Computed values

indium gallium zinc oxide [R3m], Sc_In defect, ordered structure, neutral defects, concentration 1 × 10²⁰ cm⁻³, directionally averaged
functional: HSE06 (partly with r2SCAN force constants) + T-matrix and Boltzmann transport
remark: the same calculation in r2SCAN missed its lab check; the real, disordered material conducts heat much less well
lattice thermal conductivity κL at room temperature for a boundary mean free path of 20 nm: 5.64 W m⁻¹ K⁻¹
lattice thermal conductivity κL at room temperature for a boundary mean free path of 100 nm: 10.1 W m⁻¹ K⁻¹
lattice thermal conductivity κL at room temperature for a boundary mean free path of 1000 nm: 17.1 W m⁻¹ K⁻¹

isolated neutral Mg–Ru atom pair, lowest-lying state found, measured from the free-atom dissociation limit
functional: scalar-relativistic CCSD(T)
remark: not checked against measurements; less sure, as one determinant describes the pair poorly
interaction energy at a separation of 0.6 Å: 574.2 eV
interaction energy at a separation of 2 Å: 0.498 eV

tungsten [Im3̄m], Hᵢ defect, ground-state configuration, H adjacent to 4 W
functional: r²SCAN
H Bader charge: -0.56 e
volume of the H atom's Bader basin: 3.3 Å^3

gaseous CF2ClBr, name: bromochlorodifluoromethane
functional: PBE0-D3(BJ)//ωB97X-D3(BJ)
remark: not checked against measurements
adiabatic electron affinity (EA_a): 1.13 eV
vertical detachment energy of the anion: 2.99 eV